1. gaseous AlH3⁻, doublet, anion of: aluminium trihydride: ωB97X-D3(BJ) Hirshfeld charge on the Al atom -0.26 e, Hirshfeld charge on each H atom -0.25 e, Hirshfeld spin population on the Al atom 0.88, Hirshfeld spin population on each H atom 0.04
2. gaseous AlMe2(NH2)⁺, doublet, cation of: amidodimethylaluminium: ωB97X-D3(BJ) Hirshfeld charge on the Al atom 0.74 e, Hirshfeld charge on each methyl ligand -0.06 e, Hirshfeld charge on the amido ligand 0.37 e, Hirshfeld spin population on the Al atom 0.03, Hirshfeld spin population on each methyl ligand 0.05, Hirshfeld spin population on the amido ligand 0.88